compound  system  method  remark  result
aluminum-doped HfO₂, monoclinic P21/c polymorph, 12.5% cation-site substitution, 3.12% of O sites vacant as compensation  polar-phase (001) in-plane lattice, ε_∥ = +2%, this phase in its lowest-energy epitaxial orientation, single quasirandom Hf₂₈Al₄O₆₂ supercell  r2SCAN+rVV10  -  mean bond distance of Hf to its bonded neighbours 2.114 angstrom
Bi/K co-doped perovskite SrHfO₃ (1 Bi_Sr + 1 K_Sr per 8 f.u.)  lowest-energy ordering sampled, stress-free Pm structure  r2SCAN+rVV10  not checked against measurements  average Hf–ligand bond length 2.078 angstrom; minimum Hf bond distance d_min 2.031 angstrom; effective coordination number (ECN) of hafnium 6; maximum Hf displacement from the ideal position 0.05 angstrom; maximum O displacement from the ideal position 0.52 angstrom